Within PBEsol, monoclinic Mg$_5$CdO$_6$ (Cm) is found to have an enthalpy of formation of -2.4 eV per atom.

Within PBE, monoclinic In$_5$AlN$_4$P$_2$ (Cm) is found to have an enthalpy of formation of -0.1 eV per atom.

Within PBEsol, monoclinic GaAlInP$_3$ (Cm) is found to have an enthalpy of formation of -0.4 eV per atom.

Within PBE+D3(BJ), TaMo3S8 (P-6m2) is found to have an enthalpy of formation of -1.0 eV per atom.